DFT results

## rhombohedral Ga4SiGe3O14 (R-3m)
HSE06 results
computed bandgap energy: 2.8 eV

## cubic LiTiRhPb (F-43m)
PBEsol results
polycrystalline shear modulus in the Voigt-Reuss-Hill approximation: 48.63 GPa
Young's modulus (Voigt–Reuss–Hill average): 129.6 GPa
c11: 170.4 GPa
c12: 108.6 GPa
c44: 65.92 GPa